compound	symmetry	system	theory	remark	number of unpaired electrons in the 0 charge state	number of unpaired electrons in the -1 charge state	number of unpaired electrons in the -3 charge state	number of unpaired electrons in the -4 charge state
Bi2Hf2PdRu	I-42d, No. 122	V_{Hf}	r2SCAN with HSE06 band edges	further charges may be stable	0.00	1	1	0.00